DFT results

DFT (PBEsol) predicts that the band of the skeletal bend at CH bonded to two C and Hf (the lower in wavenumber of 2 such; 4 modes per cell) at the reacting site before the step O-Hf(C5H5)2Cl* + H2O → O-Hf(C5H5)2(OH)* + HCl (earlier: HfCp2Cl2 binds at O-H and loses Cl as HCl) on OH-terminated α-cristobalite SiO2(101) with 4.9 single Si-OH groups per nm² (A_cell = 1.6 nm²) (remark: not checked against measurements) has an infrared intensity (per cell, field normal to the surface) of 0.7 km/mol.